DFT results

Formula, Case, Functional, Remark, Result
bare Ta(110), "surface Ta atom (bonded to 10 Ta, and to C of the adsorbate; level with the adsorbate-free surface's top heavy atom) beside the adsorbed product of the step GaMe3 → GaMe2* + Me*, coverage 0.81 per nm²", r2SCAN ΔSCF on r2SCAN+rVV10 geometries, "its lab check passed, but had no case like this; the product may have lower forms", "EB(Ta 4f7/2) (EF = 0, calibrated to one experimental line) 22.06 eV; Ta 4f7/2 binding energy shift relative to the substrate peak 0.49 eV; Ta 4f7/2 BE shift from the substrate line (initial-state part only) 0.60 eV; final-state contribution to the Ta 4f7/2 core-level shift relative to the substrate peak -0.11 eV"
clean c-TaN(100) with a distorted structure, "surface Ta atom (bonded to 5 N, and to O of the adsorbate; 0.3 Å below the adsorbate-free surface's top heavy atom) beside reacted MoOCl4 (split into Cl4Mo (on N and Ta) and O (on Ta)), 0.65 nm⁻² coverage", r2SCAN ΔSCF on r2SCAN+rVV10 geometries, "its lab check passed, but had no case like this; the thin slab distorts; the surface is metastable, as it has a lower form; the slab is probably too thin, so it may be 0.4 eV off; its calibration, in a metal, may not carry over; other products may be lower", "EB(Ta 4f7/2) (EF = 0, calibrated to one experimental line) 24.87 eV"